Computed values

Sr₁₃Si₁₄O in C2/m, monoclinic, (001) face, terminated by a half-occupied layer of SrO, with Si beneath
functional: r2SCAN
shift of the outer Sr atoms toward the vacuum, relative to the slab midplane: 0.17 Å
shift of the outer O atoms toward the vacuum, relative to the slab midplane: -0.31 Å